[r2SCAN+rVV10 on rescaled rev-vdW-DF2 geometries] subsurface interstitial S under the Si-terminated PtSi(011) surface, axes b < a < c, 1.3 S atoms/nm², most stable site 2.37 to 4.73 Å deep (remark: the same calculation in rev-vdW-DF2 missed its lab check on pure metals; metastable, as a structure with a displaced host atom lies lower): absorption energy (S taken from gaseous H2S minus H2, negative if exothermic) = 3.73 eV, energy relative to S on the surface = 4.76 eV
[RPBE on rescaled rev-vdW-DF2 geometries] subsurface interstitial Cl under the Co/Si-terminated CoSi2(110) surface, 1.2 Cl atoms/nm², most stable site up to 2.15 Å deep (remark: the same calculation in rev-vdW-DF2 missed its lab check on pure metals; metastable, as a structure with a displaced host atom lies over 1 eV lower): absorption energy (Cl taken from gaseous HCl minus ½ H2, negative if exothermic) = 5.78 eV, energy relative to Cl on the surface = 6.45 eV
[rev-vdW-DF2] interstitial phosphorus under the surface of ferromagnetic nickel(100), 1.8 P atoms/nm², lowest-energy site 2.15–4.3 Å below the surface (remark: this method missed its lab check on pure metals): absorption energy (P taken from gaseous PH3 minus 3/2 H2, negative if exothermic) = 0.97 eV, energy relative to P on the surface = 3.45 eV
[r2SCAN+rVV10 on rescaled rev-vdW-DF2 geometries] O at a subsurface interstitial site of the Al/Ru-terminated RuAl(110) surface, 1.3 × 10¹⁴ O atoms/cm², most stable position down to a depth of 2.15 Å (remark: the same calculation in rev-vdW-DF2 missed its lab check on pure metals; the slab may have a lower magnetic state): absorption energy (O taken from gaseous H2O minus H2, negative if exothermic) = 1.33 eV, energy relative to O on the surface = 2.19 eV